Computed values

r2SCAN+U predicts that Ba₂NiRuO₆ (C2/m) has a magnetic moment per atom of 0.0 μ_B/atom.

r2SCAN predicts that WReB2 (Amm2) has a magnetic moment per atom of 0.0 μ_B/atom.

r2SCAN predicts that ErPtSb (F4̄3m) (remark: 4f moments left out) has a magnetic moment per atom of 0.0 μ_B/atom.

r2SCAN+U predicts that Fe3CrO6 (Pna21) (remark: the magnetic order is undecided) has a magnetic moment per atom of 0.0 μ_B/atom.

r2SCAN gives Ba₂Ca₂Fe₄O₉ (P4/mmm) a magnetic moment per atom of 0.0 μ_B/atom.

PBE predicts that HgF2 (Fm-3m) has a magnetic moment per atom of 0.0 μ_B/atom.

PBE gives BaCdGe (P6₃/mmc) a magnetic moment per atom of 0.0 μ_B/atom.

r2SCAN predicts that LiAgF₃ (Pnma) has a magnetic moment per atom of 0.0 μ_B/atom.

r2SCAN gives FeNiAs₂ (Pmn2₁) a magnetic moment per atom of 0.5 μ_B/atom.

r2SCAN predicts that SrRh₂H₆ (Fd3̄m) has a magnetic moment per atom of 0.0 μ_B/atom.

r2SCAN+U gives Tl₃NiF₅ (Pmm2) a magnetic moment per atom of 0.0 μ_B/atom.

PBE gives Ca₂LaAl₄B₁₂ (P4/mmm) a magnetic moment per atom of 0.0 μ_B/atom.

r2SCAN predicts that La₃Pd₃GaP₂ (P6₃/mmc) has a magnetic moment per atom of 0.1 μ_B/atom.

r2SCAN gives Swarts reagent (Pnma) a magnetic moment per atom of 0.0 μ_B/atom.

r2SCAN+U predicts that Li₃Fe₂PdF₁₂ (Cmm2) (remark: the magnetic order is undecided) has a magnetic moment per atom of 0.1 μ_B/atom.

PBE predicts that LaPt2Sn (P63/mmc) has a magnetic moment per atom of 0.0 μ_B/atom.

rev-vdW-DF2 gives AsClF₄ (Pmmn) a magnetic moment per atom of 0.0 μ_B/atom.

PBE predicts that CaNi2Pt (R-3m) has a magnetic moment per atom of 0.2 μ_B/atom.

PBE gives Sc2Fe3Co (R-3m) a magnetic moment per atom of 1.0 μ_B/atom.

r2SCAN+U+rVV10 gives MnScO₃ (P2₁/c) a magnetic moment per atom of 0.8 μ_B/atom.

r2SCAN+U predicts that CoFeF6 (P-1) has a magnetic moment per atom of 0.0 μ_B/atom.

r2SCAN+U+rVV10 predicts that FeIrSeCl₅ (P1̄) (remark: the magnetic order is undecided) has a magnetic moment per atom of 0.0 μ_B/atom.

rev-vdW-DF2 predicts that defect chalcopyrite CdGa2Te4 (I-4) has a magnetic moment per atom of 0.0 μ_B/atom.

r2SCAN gives Cs₅Al₄F₁₇ (P4/mmm) a magnetic moment per atom of 0.0 μ_B/atom.

r2SCAN+U gives sodium manganese(III) oxide (I4̄2d) a magnetic moment per atom of 0.0 μ_B/atom.

r2SCAN+rVV10 predicts that FeClF₂ (P42₁2) has a magnetic moment per atom of 0.0 μ_B/atom.

r2SCAN+U gives Na2Ni3(PO4)2(OH)2 (C2/m) a magnetic moment per atom of 0.0 μ_B/atom.

r2SCAN gives Ni4SnGe2Si (Pm) a magnetic moment per atom of 0.0 μ_B/atom.

HSE06 predicts that antiferrodistortive strontium titanium trioxide has a magnetic moment per atom of 0.0 μ_B/atom.

r2SCAN+U predicts that Bi₂NiGaO₆ (P4mm) has a magnetic moment per atom of 0.0 μ_B/atom.

HSE06+D3 gives SeOBr2 (P-1) a magnetic moment per atom of 0.0 μ_B/atom.

HSEsol gives KSr4O4F (I4/m) a magnetic moment per atom of 0.0 μ_B/atom.